DFT results

Sb solute in Cu at T = 300 °C by VASP (PBE) => impurity–vacancy binding energy 0.511 eV, solute relaxation volume (ΔV_rel) 12.3 Å³, attempt frequency Γ0 3.14 THz, solute diffusion coefficient as log₁₀ D (D in cm²/s) -14.34